DFT results

crystal, symmetry, method, remark, ΔE_mix vs. Imm2 Ga₃Al₂N₅ and Imm2 In₃Al₂N₅ [meV/atom]
In2GaAl2N5, Cm, WC, doubtful: it includes the strain energy of another functional's geometry, 7.828